DFT results

## Ba5As2 in C2/c
SevenNet-l3i5 (machine-learned potential) results
shear modulus (Hill average): 10.11 GPa
Young's modulus (Hill average): 24.78 GPa
Poisson's ratio (Hill average): 0.226

## VZnO3(010) surface in Cmcm, 20.3 Å film
DFT-LDA results
remark: doubtful: it includes the strain energy of another functional's geometry
surface energy: 0.85 J/m2

## PdAsS in P213, Br substituting for S, 1 in 8
mBEEF results
remark: doubtful: it includes the strain energy of another functional's geometry
substitution energy: 0.82 eV

## In4AlGa5As8Bi2 in C2
DFT (PBEsol) results
energy of formation: -0.17 eV/atom

## Sr2Pt3AuSi4 in P-4m2, Li substituting for Au, 1 in 4
r2SCAN meta-GGA results
substitution energy: -0.09 eV

## In3Rh7 in P-1, neutral In vacancy (next to 12 Rh), 30-atom cell
DFT (PBEsol) results
density of states within about 0.4 eV of the Fermi level: 1.186 states/eV per atom

## MgTi in P4/nmm, (101) surface, 8.2 Å film
PET-OMat-S (machine-learned potential) results
surface energy: 1.22 J/m2

## Y6PSe3S2 in C2/m
r²SCAN+rVV10 results
volume: 22.6 Å³/atom